Formula & Case & Functional & Remark & Gallium 2p core-level binding energy minus its mean value in the film without defects [eV] \\
\hline
amorphous InGaZnO$_4$ with a low mass density of 4.75 g cm⁻³ & Ga atom (with a share of the trapped electrons; neighbours O at 1.82, 1.85 and 1.88 Å; nearest metal In at 2.65 Å; 1.9 Å from the defect) at an O vacancy holding one H (charge -1; as H on metal; the missing O was bonded to 2 In and 1 Ga; nearest metals Ga at 1.9 Å, In at 2.0 Å, In at 2.2 Å, Zn at 3.3 Å and Zn at 3.4 Å) & HSE06 ΔSCF on r²SCAN geometries & not checked against measurements; a learned potential made the glass; the structure isn't a minimum in HSE06; metals trap two of the electrons, and in HSE06 such forms are almost never as stable as charge +1; without the cell's charged background, about 0.2 eV higher per unit of positive charge & -0.69 \\